Ti2Al (P63/mmc), (10-12) face by DFT-r2SCAN -> γ_surf 2.1 J/m²
Ni2ZnSi2 (P-3m1), (02-21) face, non-spin-polarized by DFT-r2SCAN -> γ_surf 1.5 J/m²
BaCd4Ge3 (P4/mmm), (101) face by DFT-r2SCAN -> γ_surf 0.6 J/m²
CaMo2O4 (Fd-3m), (311) face by r2SCAN+U (remark: may be polar) -> γ_surf 1.5 J/m²
Ba3P2S8 (P-3m1), (10-10) surface by DFT-r2SCAN -> γ_surf 0.3 J/m²
Ag2I3Br (P21/m), (010) face by r2SCAN+rVV10 -> γ_surf 0.2 J/m²
Mg2Pt4Si3 (Cmce), (131) face by DFT-r2SCAN -> γ_surf 1.2 J/m²
ZnAl2GeN4 (I-42m), (111) face by DFT-r2SCAN (remark: may be polar) -> γ_surf 2.7 J/m²
Sc2Pt (Pnma), (102) face by DFT-r2SCAN -> γ_surf 1.4 J/m²
Nb3Ge (P42/n), (110) surface by DFT-r2SCAN -> γ_surf 1.9 J/m²
cementite (Fe3C) (Pnma), (121) surface by DFT-r2SCAN -> γ_surf 2.2 J/m²
Sc3RuSi3 (Pnma), (102) face by DFT-r2SCAN -> γ_surf 1.7 J/m²
CaFeO3 (Pnma), (010) surface by DFT-r2SCAN -> γ_surf 1.0 J/m²
Ca7Ge3N2 (I4/mmm), (101) face by DFT-r2SCAN (remark: perhaps lowered by a distortion) -> γ_surf 0.6 J/m²
CaIr3Si2 (Imma), (110) face by DFT-r2SCAN -> γ_surf 2.0 J/m²
NiMnIn2O6 (P21/c), (111) surface by r2SCAN+U -> γ_surf 1.3 J/m²
Li2BiTe3 (P-1), (001) surface by DFT-r2SCAN -> γ_surf 0.2 J/m²
Ti3Zn2 (I4/mmm), (103) surface by DFT-r2SCAN -> γ_surf 2.0 J/m²
ZrP2 (Pnma), (102) face by DFT-r2SCAN -> γ_surf 1.2 J/m²
Na3BrCl2 (P-3m1), (10-13) surface by DFT-r2SCAN -> γ_surf 0.3 J/m²
Ag2GaAlS4 (I-4), (101) surface by DFT-r2SCAN -> γ_surf 0.5 J/m²
Ag2BeSnSe4 (I-42m), (103) face by r2SCAN+rVV10 -> γ_surf 0.5 J/m²
Ca5V3O12 (Pnma), (100) face by DFT-r2SCAN -> γ_surf 0.7 J/m²
Pd3Ge (I4/mcm), (100) face by DFT-r2SCAN -> γ_surf 1.5 J/m²